Calculated properties

According to DFT-r2SCAN, La(OH)2F [#11] has a hull distance of 0.0 meV per atom, an energy of cohesion of 5.15 eV/atom and a crystallographic density Dx of 4.63 g cm⁻³.
At the r2SCAN shifted to the HSE06 gap level, Cs2NaRhH6 [#164] shows a real part of the refractive index at 589 nm with the electric field perpendicular to c of 1.78 and a n (E ∥ c, λ = 589 nm) of 1.77.
According to DFT-r2SCAN, MgTaRh2 [#225] has a mean atomic volume of 15.2 Å³ per atom.
According to DFT-r2SCAN, TiFe4In [F-43m] (remark: metallic, and in good metals electrons carry most of the heat) has a ratio of bulk to shear moduli (K/G) of 1.52, a longitudinal sound velocity vL of 5.48 km/s, a transverse sound velocity of 3.24 km/s, a mean sound speed of 3.59 km/s, a TD of 446 K and a minimum lattice contribution to the thermal conductivity of 1.2 W/(m·K).